Calculated properties

HSE06 ΔSCF on r2SCAN+rVV10 geometries predicts that a Hf atom (in C9H24HfN3; bonded to 3 N, and to 2 O of the surface) of the adsorbed product of the step O-H* + Hf(NEtMe)4 → O-Hf(NEtMe)3* + HNEtMe on hydroxylated monoclinic HfO$_{2}$(-111) surface (2.3 terminal OH/nm², 2.3 bridging OH/nm²) (surface concentration Γ = 0.76 nm⁻²) (remark: its lab check passed, but had no case like this; the product may have lower forms; less sure for a transition metal in a compound) has a Hf 4f7/2 binding energy shift relative to the substrate peak of -0.68 eV. scalar-relativistic Hartree-Fock gives a single gas-phase pair of neutral B and O atoms (lowest state found, head-on (180° c.m. scattering), c.m. energies) (remark: not checked against measurements) a r$_{min}$(E = 1 eV) of 0.912 Å, a r$_{min}$(E = 3 eV) of 0.885 Å, a r$_{min}$(E = 10 eV) of 0.818 Å, a r$_{min}$(E = 30 eV) of 0.711 Å, a r$_{min}$(E = 100 eV) of 0.544 Å and a r$_{min}$(E = 300 eV) of 0.3503 Å. PBE0-D3(BJ) gives the gas-phase reaction Al(iPr-amd)(C2H5)2 → Al(CH3CH(CH3)NC(CH2)NCH(CH3)CH3)(C2H5) + C2H6 (iPr-amd: N,N'-diisopropylacetamidinate) a ν‡ (magnitude of the imaginary frequency) of 1339 cm^-1, a C-H bond length in the transition state (breaking bond) of 1.517 Å, an Al-C bond length in the transition state (breaking bond) of 2.238 Å and a d$_{TS}$(C-H), forming bond of 1.415 Å. rev-vdW-DF2 predicts that an adlayer of AlCl on Ru(0001) (1.02 nm² cell) (remark: not checked against measurements; at best metastable in rev-vdW-DF2; lies above a mixture of thinner and denser layers in rev-vdW-DF2) has an integral adsorption energy per adsorbate at 10.8 nm⁻² (negative if bound) of -2.98 eV.